First-principles data

the aqueous reaction H2O2 + SiH2(SiH3)2 → H2O + SiH2(SiH3)(OSiH3), undissociated molecules at 1 mol/L in pure water, no explicit solvent by ωB97M-V/SMD//B3LYP-D4 (remark: checked against only a few measurements) → reaction free energy at 25 °C -490.0 kJ mol⁻¹, electronic reaction energy ΔE -505.6 kJ mol⁻¹
second intermediate in the aqueous cleavage of the Al-O bond of Al(OH)2(H2O)-OSi(OH)3 (a cluster model of a silicate of Al) by HF with H3O⁺, 3 further explicit waters, etchant at 1 mol/L, its parts already together, a path on which the metal first binds the new group; at this point: with the bond whole and a new group other than water on the metal by B3LYP-D4/C-PCM → Al–O_LG distance (LG: leaving group) 1.997 Å, internuclear separation R(Al–F) of the new bond 1.766 Å, angle between the newly formed bond and the leaving-group bond 90 °
amorphous In-Ga-Zn oxide (In:Ga:Zn = 2:3:1), O atom (bonded to 3 Ga; 3.01 Å from the defect) at an O vacancy (charge +2; the missing O was bonded to 1 In and 2 Ga; nearest metals In at 2.1 Å, Ga at 2.3 Å, Ga at 2.5 Å, Ga at 2.6 Å and Ga at 3.5 Å) by r2SCAN meta-GGA (remark: not checked against measurements; a learned potential made the glass; without the cell's charged background, about 0.2 eV higher per unit of positive charge; with the core hole its sign may differ) → O 1s binding energy shift without final-state effects, relative to the O average in the defect-free film -0.09 eV, O 1s BE shift (initial state only, same atom, defective minus pristine) -0.38 eV
gaseous Ti(SiBrF2)Br3 by ωB97X-D3(BJ) → μ_tot 2.39 D